First-principles data

formula & case & functional & remark & W 4f7/2 core-level binding energy (CLBE, Fermi-level reference, aligned to one measured peak) [eV] & E_B(W 4f7/2) − E_B(substrate W 4f7/2) [eV] \\
\hline
clean W(110) surface & surface W atom (bonded to 10 W, and to W of the adsorbate; level with the adsorbate-free surface's top heavy atom; one of 2 alike) beside the adsorbed product of the step WF4* → WF3* + F* (earlier: WF6 dissociates at its bond to F, then the fragment gives F to the face), areal coverage of 0.88 per square nanometer & RPBE ΔSCF on r2SCAN+rVV10 geometries & its lab check passed, but had no case like this; the product may have lower forms & 31.00 & -0.39 \\